Task: estimate the r²SCAN+rVV10 result for H at the As position in cubic Al₄Sb₃As (P-43m) (ordered alloy).
Answer: distance from the H atom to its nearest neighbour, Al (charge +2) 1.61 Å, displacement of the H atom from the lattice site (charge +2) 0.86 Å, distance from the H atom to its nearest neighbour, Al (charge 0) 1.86 Å, displacement of the H atom from the lattice site (charge 0) 1.40 Å, distance from the H atom to its nearest neighbour, Al (charge -1) 1.65 Å and displacement of the H atom from the lattice site (charge -1) 1.28 Å